DFT results

Within r2SCAN, a neutral Mn-on-Ni antisite defect (MnNi) (site 5 of 5) in MoMnNi14 in P4/mmm (32-atom simulation cell) is found to have a DOS within ~0.4 eV of EF of 0.956 states/eV per atom, a spin polarization near the Fermi level of -46.97 %, a total spin moment ms of the cell of 25.78 Bohr magnetons and a maximum atom-resolved spin moment of 3.758 Bohr magnetons. A Sc atom occupying a Zr lattice site (ScZr) (14-fold site) in Zr3Pt5 in P4/mmm (substitution level 1/12) was studied in HSE06, where its DOS within ~0.4 eV of EF equals 0.358 states/eV per atom. Within v2-sregTM, LaYBi in I4/mmm is found to have a DOS within ~0.4 eV of EF of 0.982 states/eV per atom. Within BEEF-vdW, an As atom occupying a Se lattice site (AsSe) (site 4 of 4) in 4H-NbSe2 in P-6m2 (substitution level 1/24) is found to have a DOS within ~0.4 eV of EF of 0.769 states/eV per atom. Within HSE06, a neutral vacant In site (VIn) (10-fold site) in In5Al in Fmmm (24-atom simulation cell) is found to have a DOS within ~0.4 eV of EF of 0.426 states/eV per atom. Within HSE06, a neutral vacant In site (VIn) (next to 6 As) in In3PAs2 in P-3m1 (24-atom simulation cell) is found to have a DOS within ~0.4 eV of EF of 0.454 states/eV per atom. A C atom occupying a S lattice site (CS) (site 3 of 4) in 6R-TaS2 in R3m (substitution level 1/16) was studied in r²SCAN+D3(BJ), where its DOS within ~0.4 eV of EF equals 0.400 states/eV per atom. A Ni atom occupying a Pt lattice site (NiPt) in IrPtGe in F-43m (substitution level 1/8) was studied in r2SCAN, where its DOS within ~0.4 eV of EF equals 0.341 states/eV per atom. Within HLE17, Zn substituting for Mn (next to 6 Fe and 6 Mn) in Mn2Fe5Co in P3m1 (12.5% Zn) is found to have a DOS within ~0.4 eV of EF of 0.869 states/eV per atom, a spin polarization near the Fermi level of -72.36 %, a total spin moment ms of the cell of 88.89 Bohr magnetons and a maximum atom-resolved spin moment of 3.786 Bohr magnetons. Ru6IrAg in P4/mmm was studied in TM, where its DOS within ~0.4 eV of EF equals 1.178 states/eV per atom. Within PBEsol, the neutral O interstitial (O(i)) in ordered Hf2.5Ti2.5Ge3 in Amm2 (32-atom simulation cell) is found to have a DOS within ~0.4 eV of EF of 0.563 states/eV per atom. Mg3YLu2Ir2Au in Amm2 was studied in r²SCAN-L, where its DOS within ~0.4 eV of EF equals 0.577 states/eV per atom.